Simulation summary

According to optB88-vdW//rev-vdW-DF2, the reaction Ni(Me-amd)2(g) + 8 O3(g) → Ni(s) + 4 CO2(g) + 4 HCN(g) + 7 H2(g) + 8 O2(g) (Me-amd: N,N'-dimethylacetamidinate) (remark: this method missed its lab check, putting depositions too far uphill) has an electronic reaction energy of -20.33 eV, a reaction free energy with each gas at 1 bar (200 °C) of -30.93 eV, a reaction free energy with each gas at 1 bar (300 °C) of -32.82 eV and a reaction free energy with each gas at 1 bar (400 °C) of -34.71 eV.
At the r²SCAN+rVV10 level, one Ta adatom on 6% biaxially tensile-strained free-standing monolayer 1H-MoS2 with two S vacancies, one on each face, as near as they can be (where it lands) (remark: this method missed its lab check) shows a distance from the sheet's mid-plane of 1.41 Å.
According to RPBE, Cr-doped Σ3 (111)[1-10] symmetric tilt grain boundary in bcc Mo (one solute atom per 0.69 nm²) (remark: the same calculation in r2SCAN missed its lab check) has a segregation energy from a substitutional site in bulk Mo (negative if bound) (most stable site) of -0.58 eV.
According to G0W0@ωB97X-D3(BJ)//ωB97X-D3(BJ), gaseous Ta(allyl)Cl4 (name: (allyl)tetrachlorotantalum) (remark: not checked against measurements) has a binding energy of occupied level 19 (counted from the highest, with levels of like energy grouped) of 25.2 eV and a binding energy of occupied level 20 (counted from the highest, with levels of like energy grouped) of 26.1 eV.
According to HSE06 on r²SCAN+rVV10 geometries, polar o-HfO2 with 12.5% of the cations replaced by Tm and 3.12% of the O sites left vacant as compensation (stress-free, one quasi-random Hf28Tm4O62 cell, uniform polarization reversal through the tetragonal structure) (remark: 4f levels left out) has a calculated band gap (at the transition state) of 5.7 eV.
According to RPBE, diffusion of the interstitial H along the coincidence interface of Al3Sc(111) with Ru(0001) (matched at 3:13 surface cells, rotated by 16.1°, Ru strained by 2.7% and 2.7%) (remark: the same calculation in r2SCAN missed its lab check; an idealized interface) has a migration barrier (along [10-1]) of 0.36 eV, a migration barrier (along [-12-1]) of 0.36 eV, a migration barrier in the easiest direction minus the bulk's of 0.21 eV and a migration barrier in the easiest direction minus the bulk's, plus the segregation energy of -0.40 eV.
At the r²SCAN+rVV10 level, (Ga, Lu) co-doped layered hexagonal AlN with 12.5% Ga and 12.5% Lu on the cation sites, layers held flat (stress-free, one quasi-random Al36Ga6Lu6N48 cell) shows an effective coordination number of N of 4.4 and a mean bond length of N of 1.980 Å.
At the PBEsol ΔSCF on r²SCAN+rVV10 geometries level, a C atom (bonded to 3 H and C) of intact adsorbed AlMe2(OiPr) on fluorinated monoclinic HfO2(-111) surface (18.3 F/nm²) (coverage 0.76 per nm²) (remark: its lab check passed, but had no case like this; the surface is metastable, as it has a lower form; a bond of the surface opens) shows a core-level C 1s binding energy (from the vacuum level of the adsorbate-free surface, calibrated to one measured line) of 291.83 eV.
At the RPBE//rev-vdW-DF2 level, the reaction Rh(hfac)(CO)2* → Rh(CO)2* + hfac* on Rh(111) precovered with 7.6 O per nm² (1.57 nm² cell, hfac: hexafluoroacetylacetonate) (remark: the layer has a lower arrangement that the search missed; the barrier may be too high, as the path starts above the reactants' lowest state; the layer rearranges into a higher form than its reference, and a lower one may exist; the search may have missed a lower arrangement of the layer) shows an energy of the transition state relative to the gas-phase reactant of 3.40 eV and an energy of the transition state less that on the clean surface, both relative to the gas of 2.93 eV.
According to r²SCAN+rVV10, the reaction Si-CH3 + CH3OH → Si-OCH3 + CH4 of one molecule with one Si-CH3 bond in organosilicate glass (SiCOH) with one methyl group to three Si (modelled as Si30C10O55H30) (at one 1.84 Å bond picked for a low transition state, with the attacked Si bonded to 3 O and 1 C, and the leaving C to 3 H and 1 Si at angles of 110°, 111° and 112° to the bond) (remark: the glass is a bond-switching model) has a zero-point correction to the energy of the molecule beside the bond before it reacts (relative to the free gas and the empty glass) of 0.04 eV, a zero-point correction to the transition-state energy (relative to the free gas and the empty glass) of -0.07 eV and a zero-point correction to the reaction energy (from the free gas and the empty glass, with the by-product removed to the gas) of -0.01 eV.
At the RPBE//r²SCAN+rVV10 level, the etch step (*N)2(*NH)SiF + HF(g) → (*N)2SiF2···*NH2 (HF adding across the Si-N back bond (to *NH), with a neighbouring group of the surface as the proton's relay) on NH2/NH-terminated β-Si3N4(0001) (6.0 and 6.0 nm⁻², respectively) (1.50 nm² cell) (remark: not checked against measurements) shows an adsorption energy before reaction (negative if bound) of -0.40 eV.
At the ωB97M-V/SMD//B3LYP-D4 level, the reaction in water in which H2O2, acting with NH3, oxidizes the Si–Ge bond of SiH(GeH3)2-GeH3 (a molecular model of SiGe) (3 further explicit waters, etchant at 1 mol/L, its parts already together, multistep oxidation) (remark: this method missed its lab check; ωB97M-V's barriers for Ge and SiGe are far above those from measured etch rates) shows a gas-phase electronic part of the Gibbs energy barrier at 25 °C of 35.7 kJ/mol, a continuum solvation part of the Gibbs energy barrier at 25 °C of -6.8 kJ/mol, a zero-point part of the Gibbs energy barrier at 25 °C of 2.0 kJ/mol, a thermal enthalpy part of the Gibbs energy barrier at 25 °C of 2.4 kJ/mol and an entropic (-TΔS) part of the Gibbs energy barrier at 25 °C of 50.5 kJ/mol.
At the HSE06-D3(BJ)//r²SCAN+rVV10 with a ωB97M-V cluster correction level, the reaction O-H* + O-Si(OH)3* → (O)2Si(OH)2* + H2O (condensation; following O-H* + SiCl4 → O-SiCl3* + HCl and then O-SiCl3* + H2O → O-SiCl2(OH)* + HCl and then O-SiCl2(OH)* + H2O → O-SiCl(OH)2* + HCl and then O-SiCl(OH)2* + H2O → O-Si(OH)3* + HCl; the grafted Si is bonded to one O of the surface) on amorphous SiO2 with a surface OH density of 4.1 nm⁻² (1.45 nm² cell) (remark: not checked against measurements; one patch of a glass that a learned potential made) shows a reaction energy (to the separated products) of 0.72 eV, a reaction energy (to the adsorbed products, before desorption) of 0.23 eV and a desorption energy of the gaseous product of 0.49 eV.
At the ωB97M-V/SMD//B3LYP-D4 level, the third intermediate in the aqueous cleavage of the Si-O bond of SiF3-OHf(OH)3 (a cluster model of a silicate of Hf) by water (3 further explicit waters, in pure water, associative path; at this point: adduct) shows a Si-O Wiberg bond order (bond to the leaving group) of 0.48, an intrinsic atomic orbital charge on the central Si of 1.96 e and an intrinsic atomic orbital charge on the leaving O of -0.83 e.
According to DD-PBE0 on HSE06 geometries, a complex of a La substitutional on Zr and a La substitutional on Zr in m-ZrO2 (charge -1, spin 1/2, about C1 symmetry, nucleus: La with 7 O at 2.21 to 2.54 Å, part of the defect, 2.54 Å from the atom with the most spin) (remark: this charge is never the stable one; the isotropic part lacks core polarization) has an isotropic ¹³⁹La hyperfine coupling a of 20.6 MHz and an axial ¹³⁹La hyperfine coupling b (A∥ = a + 2b) of 14.5 MHz.
At the HSE06 on r²SCAN+rVV10 geometries level, tetragonal P42/nmc Hf0.5Zr0.5O2 with Al substituting 3.12% of the cation sites and H substituting 1.56% of the anion sites (stress-free, one quasi-random Zr16Hf15AlO63H cell) (remark: the same calculation in r2SCAN+rVV10 missed its lab check) shows an energy relative to the polar Pca21 phase of 38.1 meV per formula unit.
At the r²SCAN on HSE06 geometries level, Bi on Si's site next to a vacancy of Si in diamond cubic Si (space group Fd-3m) (charge +1, spin 1, about Cs symmetry, nucleus: Si with 4 Si at 2.36 to 2.37 Å, 3.83 Å from the atom with the most spin, mean of 2 alike) (remark: the ground state is unsure; the isotropic part lacks core polarization) shows an isotropic ²⁹Si hyperfine coupling a of -12.1 MHz and an axial ²⁹Si hyperfine coupling b (A∥ = a + 2b) of -2.07 MHz.
At the B2GP-PLYP-D3(BJ)//ωB97X-D3(BJ) level, the gas-phase dissociative ionization e⁻ + InCl2(iPr-amd) → InCl2⁺ + iPr-amd + 2 e⁻ (iPr-amd: N,N'-diisopropylacetamidinato) (remark: not checked against measurements) shows a thermochemical threshold energy at 0 K of 11.99 eV.
According to HSE06 on r²SCAN geometries, an O atom (bonded to 1 In and 2 Ga at 1.82 to 2.39 Å) in amorphous In-Ga mixed oxide with a molar In-to-Ga ratio of 1:5 (defect-free, quenched sample 5) (remark: such values missed their lab check; a learned potential made the glass) has a quadrupole coupling C_Q of ¹⁷O of 5.28 MHz.
At the level of a mean-field microkinetic model on r²SCAN+rVV10//rev-vdW-DF2 (worse than guessing on published processes), thermal ALD of TiSi2 on Si-terminated C49-TiSi2(021) (axes a < c < b) from Ti(CH3CH(CH3)O)4, then Si2H6 (doses: 10 Pa for 2 s then 100 Pa for 10 s, with 5 s purges) (remark: this model missed its lab check; growth from the precursor alone may be false; the model has no sink for the precursor's carbon, so any that stays limits growth; no growth of TiSi2, with solid SiC favoured; that may be false, as this functional puts deposition too far uphill) shows a net Si growth per cycle (100 °C) of 0.00 atoms/nm², a net Ti growth per cycle (100 °C) of 0.00 atoms/nm², a net Si growth per cycle (300 °C) of 0.00 atoms/nm² and a net Ti growth per cycle (300 °C) of 0.00 atoms/nm².
According to HISS, O_i near the a-HfO2/a-In2O3 interface (6.9 Å into the amorphous In2O3 from interface 1, bonded to 2 O at charge +2, bonded to 4 In at charge -2, Fermi level at the VBM of amorphous In2O3, against O2 molecules) (remark: one site in one model; not checked against measurements) has a formation energy (charge 0) of 0.49 eV.
According to r²SCAN on r²SCAN+rVV10 geometries, reacted HF (split into F (on La) and H (on O)) on bare hexagonal La2O3(0001) (coverage 0.83 per nm²) (remark: other products may be lower) has a shift of the vacuum level by the adsorbate (relative to the adsorbate-free surface) of -0.05 eV.
According to DFT-r2SCAN, a complex of a Fe substitutional on Ga and interstitial Be in wurtzite GaN (in its lowest form at each charge) (remark: not checked against measurements) has a relaxation volume (charge +1, Fermi level at the valence band top) of 7.2 Å³, a relaxation volume (charge +1, Fermi level at the conduction band bottom) of 12.9 Å³, a slope of the formation energy with tensile biaxial strain in the (001) plane (charge +1, Fermi level at the valence band top) of -94 meV/%, a slope of the formation energy with tensile strain under uniaxial stress along [100] (charge +1, Fermi level at the valence band top, minimum over orientations) of -33 meV/% and a slope of the formation energy with tensile strain under uniaxial stress along [100] (charge +1, Fermi level at the valence band top, maximum over orientations) of -32 meV/%.
At the LDA on r²SCAN+rVV10 geometries level, a free-standing (100) film of 6 cation layers cut from polar orthorhombic (Pca21) Hf0.5Zr0.5O2 (polar axis c, Hf and Zr in alternate planes, with 3 H2O taken up on each face per 26 Å² cell) (remark: the same calculation in r2SCAN+rVV10 missed its lab check; the bare film is only metastable) shows an energy change from the bare film (per H2O taken up, negative if favorable) of -1.529 eV.